Calculated properties

1. In₂BiSbTe₆ (Pm, monoclinic): r²SCAN+rVV10 cell length a 7.437 Å, b 4.303 Å, unit-cell edge length c 10.52 Å, mass per unit volume 6.737 g/cm^3, nearest-neighbor distance averaged over all atoms 2.966 Å, conventional unit cell angle β 103.9 deg